| compound | symmetry | system | functional | result |
|---|---|---|---|---|
| TaCo2B4(001) slab | Immm | 18.5 Å film | DFT (PBEsol) | density of states N(E) averaged over approximately EF ± 0.2 eV 0.407 states/eV per atom |
| Mn2Au3Al(110) slab | P4mm | 9.5 Å film | HSE06 hybrid DFT | density of states N(E) averaged over approximately EF ± 0.2 eV 0.289 states/eV per atom; spin polarization P close to the Fermi level -6.71 %; maximum atom-resolved spin moment 4.529 μ_B |
| ScAuZnIn(110) slab | F-43m | 11.7 Å film | HISS+SOC | density of states N(E) averaged over approximately EF ± 0.2 eV 0.300 states/eV per atom |
| PdS(11-20) slab | P63/mmc | 10.8 Å film | r2SCAN meta-GGA | density of states N(E) averaged over approximately EF ± 0.2 eV 0.504 states/eV per atom |
| MgLaRhSi2 | I-4m2 | (100) surface, 6.2 Å film | DFT (PBEsol) | density of states N(E) averaged over approximately EF ± 0.2 eV 0.661 states/eV per atom |
| Co5Ni2 | - | slab model of the (001) surface, about 11 Å thick ({210} on the underlying cubic axes), with Cu for the outermost Co | DFT (PBEsol) | density of states N(E) averaged over approximately EF ± 0.2 eV 1.095 states/eV per atom; spin polarization P close to the Fermi level -71.00 %; maximum atom-resolved spin moment 1.697 μ_B |
| Zr2InN(11-20) slab | R-3m | 4.9 Å film | r2SCAN meta-GGA | density of states N(E) averaged over approximately EF ± 0.2 eV 0.487 states/eV per atom |
| SrTiIr | P4/nmm | (100) surface, 4.3 Å film | DFT-LDA | density of states N(E) averaged over approximately EF ± 0.2 eV 0.929 states/eV per atom |